reaction CH3C(CH)CHC(CH3)CH2O* + O* → CH3C(C)CHC(CH3)CH2O* + OH* on the Ru(0001) surface by RPBE//rev-vdW-DF2 (remark: not checked against measurements) -> energy of reaction with all species adsorbed separately 0.29 eV
Mo (110), bare, reaction [C4H10N]* + MoO2Cl2 → Cl* + [C4H10N]MoO2Cl* at a full inhibitor layer of butylamine (bound by BuNH2 → C4H10N* + ½ H2; 5.9 per nm²), simulation cell cross-section 1.54 nm² by r2SCAN+rVV10 (remark: not checked against measurements; other bonds change too) -> E(adsorbed products) − E(separated reactants) -2.75 eV, net reaction energy with reactants and products at infinite separation 0.28 eV
α-cristobalite SiO2(101) at a single-silanol coverage of 4.9 groups/nm², etch step (*O)3Si(CF3) + HF(g) + H2O(g) → (*O)2SiF(CF3) + *OH + H2O(g) (HF breaking the Si-O back bond, with H2O as the proton's relay), supercell cross-section 1.63 nm² by r2SCAN+rVV10 (remark: not checked against measurements; the product is barely a minimum) -> energy change on forming the adsorbed products from the separated reactants 0.10 eV
reaction SiOC(CH3)(CHC(CH3)(O))* → acac* + Si* on Si-terminated IrSi(011) (axes b < a < c), acac: acetylacetonate by rev-vdW-DF2 (remark: not checked against measurements) -> energy of reaction with all species adsorbed separately 0.17 eV
hydroxylated monoclinic ZrO2(-111), with 4.5 bridging OH per nm², reaction O-H* + SiMe3(NMe2) → O-SiMe3* + HNMe2 (SiMe3(NMe2) = (dimethylamino)trimethylsilane), 1.33 nm² cell by ωB97M-V//r2SCAN+rVV10 (remark: not checked against measurements) -> E(adsorbed products) − E(separated reactants) -1.54 eV, net reaction energy with reactants and products at infinite separation -1.05 eV, energy required to desorb the gaseous product 0.49 eV
amorphous Al2O3 with 7.2 OH per nm², reaction C4H7O2* + H* → C3H8 + CO2* at a full inhibitor layer of butanoic acid (bound by nPrCOOH + OH* → C4H7O2* + H2O; 4.5 per nm²), 1.11 nm² cell by HSE06-D3(BJ)//r2SCAN+rVV10 (remark: r2SCAN+rVV10 missed its lab check on layers' densities and losses; a product that is written as adsorbed lies loose; one patch of a glass that a learned potential made; other bonds change too; the slab has a lower form) -> ΔE_rxn (adsorbed products) 0.74 eV, ΔE_r (gaseous product desorbed) 0.92 eV, energy required to desorb the gaseous product 0.18 eV
decomposition of adsorbed Rh(CH2CHCH2)3 to adsorbed Rh(CH2CHCH2)2 and adsorbed CH2CHCH2 on the Rh(111) surface by RPBE//rev-vdW-DF2 (remark: this method puts whole depositions too far uphill) -> energy of reaction with all species adsorbed separately -1.63 eV
the reaction (Cp)* → cyclo[CCHCHCHCH]* + H* on Al/Co-terminated CoAl(110) by rev-vdW-DF2 (remark: not checked against measurements) -> energy of reaction with all species adsorbed separately 0.20 eV
the reaction Cu(acac)2* → Cu(CH3C(O)CHC(CH2)O)(acac)* + H* on Cu(111), acac: acetylacetonate by rev-vdW-DF2 (remark: this method puts whole depositions too far uphill) -> energy of reaction with all species adsorbed separately 0.16 eV
the reaction WHBr* → WBr* + H* on W(110) by rev-vdW-DF2 (remark: this method puts whole depositions too far uphill) -> energy of reaction with all species adsorbed separately 0.20 eV
reaction CH2C* + O* → CHC* + OH* on the Pt(111) surface by r2SCAN+rVV10//rev-vdW-DF2 (remark: not checked against measurements) -> energy of reaction with all species adsorbed separately 0.91 eV
Si27C18O45H54 model of organosilicate glass (SiCOH) with a methyl-to-silicon ratio of 2:3, reaction Si-O + HF → Si-F + H-O of one molecule with one Si-O bond, one bond selected for low E_TS, r = 1.63 Å, θ(Si–O–Si) = 134°, nearest neighbors of attacked Si: 3 O and 1 C, of leaving O: 2 Si by PBE0-D3(BJ) on r2SCAN+rVV10 geometries (remark: the same calculation in r2SCAN+rVV10 missed its lab check on reaction energies; the glass is a bond-switching model) -> energy of reaction from the separated gas molecule and glass, negative when energetically favored -0.28 eV
dissociation of adsorbed cyclo[CH(SiCl)CHCHCHCH] into adsorbed Cp and SiCl on the Ni-terminated (100) surface of δ-Ni2Si (lattice parameters b < a < c) by rev-vdW-DF2 (remark: not checked against measurements) -> energy of reaction with all species adsorbed separately 0.19 eV
dissociation of adsorbed CH2 into adsorbed CH and H on C-precovered Ir(111) (3.9 C atoms per nm²), cell cross-section 1.03 nm^2 by optB88-vdW//rev-vdW-DF2 (remark: not checked against measurements; an adsorbed state may be short-lived; the layer rearranges into a lower form than its reference; the search may have missed a lower arrangement of the layer) -> energy of reaction with all species adsorbed separately -0.37 eV
splitting of surface-bound SiH2I2 into surface-bound SiHI2 and one hydrogen adatom on the nickel/silicon-terminated (010) face of NiSi (b the shortest axis, c the longest) by RPBE//rev-vdW-DF2 (remark: not checked against measurements; a bond is so stretched that an adsorbate may be little more than its pieces) -> energy of reaction with all species adsorbed separately -0.43 eV
reaction TiCp2* → Ti(cyclo[CCHCHCHCH])(Cp)* + H* on Si-terminated C54-TiSi2(111) by RPBE//rev-vdW-DF2 (remark: this method puts whole depositions too far uphill) -> energy of reaction with all species adsorbed separately 0.01 eV
the reaction CH2NH2* → CHNH2* + H* on Al/Ir-terminated IrAl(110) by r2SCAN+rVV10//rev-vdW-DF2 (remark: not checked against measurements) -> energy of reaction with all species adsorbed separately -0.38 eV
the reaction CHNH* → CNH* + H* on Si-terminated NbSi2(10-12) by r2SCAN+rVV10//rev-vdW-DF2 (remark: not checked against measurements) -> energy of reaction with all species adsorbed separately -0.21 eV
Si(100)-(2×1):Cl with one Cl per dimer atom, reaction BuSH → SBu* + H* (by S-H scission, opening one of the surface's Si-Si bonds; BuSH = butanethiol), simulation cell cross-section 1.18 nm² by HSE06-D3(BJ)//r2SCAN+rVV10 (remark: not checked against measurements) -> E(adsorbed products) − E(separated reactants) -0.05 eV
elementary step SiHI3* → SiI3* + H* on the Ru/Si-terminated (110) surface of RuSi in the CsCl structure type by RPBE//rev-vdW-DF2 (remark: not checked against measurements) -> energy of reaction with all species adsorbed separately -1.39 eV
AlN(10-10) with adsorbed NH2 (one per top Al) and H (one per top N), reaction N-H* + N-AlMeCl* → (N)2AlCl* + CH4 (later ligand exchange; following N-H* + AlMe2Cl → N-AlMeCl* + CH4; the grafted Al is bonded to one N and one NH2 of the surface), periodic surface cell, 0.93 nm² by ωB97M-V//r2SCAN+rVV10 (remark: not checked against measurements; may be largely strain) -> net reaction energy to the desorbed, separated products 0.70 eV, pre-desorption reaction energy (to adsorbed products) 0.52 eV, energy of desorption of the gaseous product 0.18 eV
amorphous HfO2 with 6.7 OH per nm², reaction O-[C4H12NSi]* + HfCp(NMe2)3 → O-Hf(C5H5)(NMe2)2* + [C4H12NSi]NMe2 (HfCp(NMe2)3 = (cyclopentadienyl)tris(dimethylamido)hafnium) at a full inhibitor layer of bis(dimethylamino)dimethylsilane (bound by SiMe2(NMe2)2 + H* → SiC4H12N* + C2H7N; 1.7 per nm²), 1.19 nm² cell by HSE06-D3(BJ)//r2SCAN+rVV10 (remark: not checked against measurements; one patch of a glass that a learned potential made; other bonds change too) -> E(adsorbed products) − E(separated reactants) -0.36 eV, net reaction energy with reactants and products at infinite separation -0.08 eV
fluorinated β-Ga2O3(010), with 11.6 F per nm², ligand transfer F* + Ga(CH3)3 → CH3* + GaF(CH3)2, which hands CH3 to a top Ga atom (originally bonded to 3 F and 2 O), 1.37 nm² cell by r2SCAN+rVV10 (remark: not checked against measurements; the surface is metastable, as it has a lower form) -> energy of the adsorbed product state with respect to the separated reactants -2.60 eV, energy of the separated products relative to the separated reactants, in the most stable surface configuration found -0.35 eV
SiC(a) → C(a) + Si(a) step on an Al3Ta(110) slab with Al termination by RPBE//rev-vdW-DF2 (remark: not checked against measurements) -> energy of reaction with all species adsorbed separately 1.28 eV
dissociation of adsorbed Al(CH3CH(CH2)CH3)F into Al(CH3CH(CH2)CH3)* and F* on Al-terminated γ-TiAl(110) by r2SCAN+rVV10//rev-vdW-DF2 (remark: this method puts whole depositions too far uphill; the slab's lower magnetic state isn't used) -> energy of reaction with all species adsorbed separately 0.36 eV
7 at.% F-doped silica glass (SiOF) modeled as Si36F8O68, reaction Si-O + HCl → Si-Cl + H-O of one molecule with one Si-O bond, one representative site, d(Si–O) = 1.62 Å, ∠Si–O–Si = 142°, attacked Si bound to 4 O, leaving O to 2 Si by rev-vdW-DF2 on r2SCAN+rVV10 geometries (remark: the same calculation in r2SCAN+rVV10 missed its lab check on reaction energies; the glass is a bond-switching model) -> energy of reaction from the separated gas molecule and glass, negative when energetically favored 0.98 eV
clean Si(001)-(2×1) surface, reaction PH3(g) → PH2* + H* (dissociative adsorption) at neighbouring atoms of two dimers in one row (bare Ge and bare Ge), periodic surface cell, 2.36 nm² by r2SCAN+rVV10 (remark: not checked against measurements; the path was followed in a higher electronic state) -> reaction energy from separated reactants to product -1.51 eV
reaction of adsorbed TiI2 with adsorbed H to form adsorbed TiI and adsorbed HI on the Al-terminated (110) facet of Al3Ti by optB88-vdW//rev-vdW-DF2 (remark: this method puts whole depositions too far uphill) -> energy of reaction with all species adsorbed separately 2.00 eV
amorphous Si3N4 surface with 4.3 NH2 nm⁻² and 4.3 NH nm⁻², reaction N-H* + TaCl5 → N-TaCl4* + HCl, simulation cell cross-section 1.16 nm² by optB88-vdW//r2SCAN+rVV10 (remark: not checked against measurements; its edge-sharing tetrahedra may be unusually reactive; one patch of a glass that a learned potential made; the adsorbed by-product has given its proton to another atom; the slab has a lower form) -> E(adsorbed products) − E(separated reactants) -1.54 eV, energy required to desorb the gaseous product 0.81 eV
the reaction CH3N(CH2)CHCHNCH3* → CH3N(CH)CHCHNCH3* + H* on Co/Si-terminated CoSi(100) by RPBE//rev-vdW-DF2 (remark: not checked against measurements) -> energy of reaction with all species adsorbed separately -0.05 eV
bare TiN(100), reaction HfCp(NMe2)3 → C11H22HfN3* + H* (by C-H scission, with the H going to the surface's N; HfCp(NMe2)3 = (cyclopentadienyl)tris(dimethylamido)hafnium), 1.16 nm² cell by rev-vdW-DF2//r2SCAN+rVV10 (remark: not checked against measurements) -> ΔE_rxn (separated reactants → adsorbed products, surface annealed) -0.63 eV
amorphous SiO2 with one OH group per six Si atoms (Si36O75H6 model), reaction Si-OH + NH3 → Si-NH2 + H2O of one molecule with one Si-OH bond, at a 1.61 Å scissile bond chosen as representative, where the attacked silicon has 4 O ligands and the leaving oxygen binds 1 H and 1 Si at 123° to the bond by rev-vdW-DF2 on r2SCAN+rVV10 geometries (remark: the same calculation in r2SCAN+rVV10 missed its lab check on reaction energies; the glass is a bond-switching model) -> reaction energy E_rxn (w.r.t. the isolated molecule and bare glass, by-product outgassed, negative if downhill) 0.44 eV